Compound; Theory; Remark; Result
(6 -1 -5 -9)/(-2 5 -3 -11) asymmetric grain boundary (57°) in hcp Ru; LAK + Landauer transport; the same calculation in r2SCAN missed its lab check; "RA product 0.694 fΩ m²; mean probability of electron backscattering into the (6 -1 -5 -9) grain for incidence from that grain 54.2 %; mean probability of electron backscattering into the (-2 5 -3 -11) grain for incidence from that grain 55.5 %; Landauer–Büttiker conductance per unit area 0.7906 ×10¹⁵ S/m²"
(10-14) twin–matrix interface in MoP (structure type WC); r2SCAN + Landauer transport; "this method missed its lab check on pure metals' clean boundaries; a lower structure may exist; may not be converged"; "RA product 1.81 fΩ m²; average probability of electron reflection 56.9 %; Landauer–Büttiker conductance per unit area 0.3152 ×10¹⁵ S/m²"
Σ57 (445)[1-10] symmetric tilt grain boundary in fcc Cu; r2SCAN + Landauer transport; "this method missed its lab check; a lower structure may exist"; "RA product 0.103 fΩ m²; average probability of electron reflection 10.3 %; Landauer–Büttiker conductance per unit area 1.000 ×10¹⁵ S/m²"
Σ25 (534)[11-2] symmetric tilt grain boundary in fcc Ir; PBEsol + Landauer transport; the same calculation in r2SCAN missed its lab check; "RA product 0.570 fΩ m²; average probability of electron reflection 52.8 %; Landauer–Büttiker conductance per unit area 0.9257 ×10¹⁵ S/m²"
Σ43 (556)[1-10] symmetric tilt grain boundary in bcc W; PBEsol + SOC + Landauer transport; the same calculation in r2SCAN missed its lab check; "RA product 1.33 fΩ m²; average probability of electron reflection 51.3 %; Landauer–Büttiker conductance per unit area 0.3851 ×10¹⁵ S/m²"
planar defect with a translation vector near [0.7 -0.7 0.5] derived from the (1 1 0) anti-phase boundary of shift 1/2[1 -1 1] in NiAl with the CsCl structure; LAK + Landauer transport; "the same calculation in r2SCAN missed its lab check on pure metals' clean boundaries; it slid to another displacement vector as it relaxed"; "RA product 0.407 fΩ m²; average probability of electron reflection 29.5 %; Landauer–Büttiker conductance per unit area 0.7245 ×10¹⁵ S/m²"